Computed values

We ran DFT (r2SCAN) on M-type GdTaO4 (C2/c) and found that its B/G ratio is 2.16, its longitudinal sound velocity v$_L$ is 5.39 km/s, its transverse speed of sound is 2.88 km/s, its mean sound speed is 3.22 km/s, its θ$_{Debye}$ is 412 K and its minimum lattice thermal conductivity is 1.1 W/mK.
We ran DFT (r2SCAN) on CuAuSe3 (Pnma) (remark: metallic, and in good metals electrons carry most of the heat) and found that its B/G ratio is 2.29, its longitudinal sound velocity v$_L$ is 2.92 km/s, its transverse speed of sound is 1.53 km/s, its mean sound speed is 1.72 km/s, its θ$_{Debye}$ is 180 K and its minimum lattice thermal conductivity is 0.41 W/mK.